When the (0 1 0) orthorhombic antiperovskite Ba3SiO surface (half a layer of Ba termination above O, from the bulk band edges) is calculated with HSE06 hybrid DFT, the E_vac − E_VBM is 1.74 eV.

When the (0 0 1) surface plane of pentahydroborite (CaB2O(OH)6·2H2O) (H termination above H, O (out of OH), H, H (out of OH) and O, from the bulk band edges) is calculated with HSE06 hybrid DFT, the E_vac − E_VBM is 7.39 eV.

We ran r2SCAN meta-GGA on the (1 0 1) tetragonal Ag2GaAlS4 surface [I-4] (Ag termination above S, Ag, S and Al, from the bulk band edges) and found that its E_vac − E_VBM is 5.99 eV.

We ran r2SCAN meta-GGA on the (0 0 1) orthorhombic calcium metaplumbate surface (2 O termination above O, from the bulk band edges) and found that its E_vac − E_VBM is 6.21 eV.

When the (0 0 1) tetragonal MgHgCd2S4 surface [I-42m] (half a layer of Cd termination above 2 S, from the bulk band edges) is calculated with HSE06 hybrid DFT, the E_vac − E_VBM is 6.25 eV.

When the (2 1 1) tetragonal BiCu2O4 surface [I4_1/a] (BiO termination above O, from the bulk band edges) is calculated with r2SCAN meta-GGA, the E_vac − E_VBM is 4.83 eV.

When the (1 1 0) tetragonal Sr2CaSbN surface [P4/mmm] (half a layer of Sr termination above CaSbN, from the bulk band edges) is calculated with r²SCAN+rVV10 (remark: The ionisation energy lies outside the usual range, so it may be wrong), the E_vac − E_VBM is 1.56 eV.

When the (1 0 -1) triclinic C12H12Dy2N2O16 surface [P-1] (H (out of HO) termination above H (out of DyH), half a layer of O, H, O, half a layer of O, Dy (out of DyH), 2 C, O (out of HO) and H, from the bulk band edges) is calculated with HSE06 hybrid DFT (remark: 4f levels left out), the E_vac − E_VBM is 7.90 eV.

We ran r2SCAN meta-GGA on the (11-20) surface plane of rhombohedral CuGeO3 (copper germanate) [R-3] (O termination above O and Ge, from the bulk band edges) and found that its E_vac − E_VBM is 7.40 eV.

We ran HSE06 hybrid DFT on the (10-11) rhombohedral ScGa(BO3)2 surface [R-3] (half a layer of Ga termination above O, from the bulk band edges) and found that its E_vac − E_VBM is 9.47 eV.

When the (10-14) rhombohedral AlTiV2O6 surface [R3] (O termination above 2 O, from the bulk band edges) is calculated with r²SCAN+U, the E_vac − E_VBM is 4.77 eV.

When the (100) surface of MgFe2O4 [Cmcm] (ending in MgFe2O4 over MgFe2O4, from the bulk band edges) is calculated with HSE06 hybrid DFT, the E_vac − E_VBM is 6.76 eV.

When the (1110) tetragonal Mg2HgZn2Se5 surface [I-4m2] (Mg2HgZn2Se5 termination above Mg2HgZn2Se5, from the bulk band edges) is calculated with r²SCAN+rVV10, the E_vac − E_VBM is 5.80 eV.

We ran HSE06 hybrid DFT on the (0 1 0) surface plane of monoclinic Bi2NiMnO6 (bismuth nickel manganese oxide) [P2_1/c] (O termination above O, from the bulk band edges) and found that its E_vac − E_VBM is 6.22 eV.

When the (101) surface of BaAgSeF [P4/nmm] (ending in Se over AgF, from the bulk band edges) is calculated with HSE06 hybrid DFT, the E_vac − E_VBM is 5.35 eV.

When the (10-12) surface of MnPdTeO6 [P-31c] (ending in 2 O over 2 O and PdTe, from the bulk band edges) is calculated with r²SCAN+U, the E_vac − E_VBM is 7.00 eV.

We ran HSE06 hybrid DFT on the (0 1 1) surface plane of orthorhombic SiO2 (silica) [Ibam] (O termination above Si, from the bulk band edges) and found that its E_vac − E_VBM is 10.65 eV. When SiO2 (amorphous) is measured, the ionisation energy is 9.4 eV.

We ran r2SCAN meta-GGA on the (10-10) hexagonal Ba3ZnTiWO9 surface [P6_3mc] (half a layer of Ba2Zn2 termination above O, from the bulk band edges) and found that its E_vac − E_VBM is 4.82 eV.

When the (0 0 1) orthorhombic DyAgSe2 surface [P2_12_12_1] (Se termination above DyAg, Se and Se, from the bulk band edges) is calculated with r2SCAN meta-GGA (remark: 4f levels left out), the E_vac − E_VBM is 5.97 eV.

When the (001) surface of La2NiRuO6 [P21/c] (ending in 2 O over NiRu, from the bulk band edges) is calculated with HSE06 hybrid DFT, the E_vac − E_VBM is 5.35 eV.

When the (10-17) rhombohedral Bi2SnTe4 surface [R-3m] (Te termination above Bi2SnTe2, from the bulk band edges) is calculated with HSE06 hybrid DFT, the E_vac − E_VBM is 4.82 eV.

We ran HSE06 hybrid DFT on the (011) surface of CuInTeS [I212121] (ending in Te over In, from the bulk band edges) and found that its E_vac − E_VBM is 5.16 eV.

When the (1 0 0) cubic YNiSb surface [F-43m] (half a layer of Ni termination above YSb, from the bulk band edges) is calculated with HSE06 hybrid DFT, the E_vac − E_VBM is 3.70 eV.

We ran r²SCAN+rVV10 on the (1 0 3) surface plane of orthorhombic V2O5 (vanadium pentoxide) [Pnma] (2 O (out of VO2) termination above O (out of VO2), O, O, V, V, VO (out of VO2), V (out of VO2) and 2 O, from the bulk band edges) and found that its E_vac − E_VBM is 8.83 eV.

We ran r²SCAN+U on the (2-1-12) surface of SrMoAsO6 [P312] (ending in O over O, O and SrMoAs, from the bulk band edges) and found that its E_vac − E_VBM is 5.82 eV.

We ran r2SCAN meta-GGA on the (20-1) surface of Ca2NiPtO6 [C2/m] (ending in half a plane of Ni over 2 O, from the bulk band edges) and found that its E_vac − E_VBM is 4.60 eV.

When the (0 1 0) orthorhombic MgZnSe2 surface [Pmn2_1] (MgSe termination above MgSe, from the bulk band edges) is calculated with HSE06 hybrid DFT, the E_vac − E_VBM is 6.51 eV.

We ran r²SCAN+rVV10 on the (0 1 0) orthorhombic antiperovskite Ba3GeO surface (half a layer of Ba termination above BaGe, from the bulk band edges) and found that its E_vac − E_VBM is 2.23 eV.

We ran r²SCAN+rVV10 on the (0 0 1) orthorhombic Sc2TeS2 surface [Immm] (half a layer of Te termination above Sc, from the bulk band edges) and found that its E_vac − E_VBM is 6.29 eV.

When the (110) surface of Ag2HgGeTe3S [Cm] (ending in half a plane of Te over Ag, from the bulk band edges) is calculated with r²SCAN+rVV10, the E_vac − E_VBM is 5.50 eV.

We ran r²SCAN+rVV10 on the (1 1 1) monoclinic Ag2CdSnSeS3 surface [Cm] (S termination above Sn, from the bulk band edges) and found that its E_vac − E_VBM is 5.64 eV.

When the (0 0 1) triclinic Sr2Ru3O10 surface [P-1] (half a layer of O termination above half a layer of Ru, half a layer of O and Sr, from the bulk band edges) is calculated with r2SCAN meta-GGA, the E_vac − E_VBM is 5.35 eV.